[PBEsol] rhombohedral Y2Hf2Ir3 [R-3m], (10-11) slab, 11.7 Å slab: WF = 3.37 eV
[r²SCAN] tetragonal Mg5AgIn4 [P4/mmm], (110) slab, 9.2 Å slab: WF = 3.99 eV
[MS1] MgTiAu4 [P4/mmm], (110) surface, 7.2 Å film: WF = 4.51 eV
[PBEsol] hexagonal CaCdPb [P-62m], (10-10) slab, 13.3 Å slab: WF = 3.24 eV
[PBEsol] rhombohedral Pb2CGe [R3m], (11-20) slab, 6.1 Å slab: WF = 3.35 eV
[r2SCAN+rVV10] tetragonal V4Cr5 [I4/mmm], (110) slab, 18.3 Å slab: WF = 5.00 eV
[PBEsol] tetragonal MnFe3 [I4/mmm], (100) slab, 5.1 Å slab (remark: doubtful): WF = 4.72 eV
[HSE06] AlB2-type magnesium diboride, (10-11) slab, 12.7 Å slab: WF = 3.42 eV